First-principles data

rhombohedral La$_5$YO$_9$ (R3) by HSE06@PBE -> calculated VBM–CBM gap 5.69 eV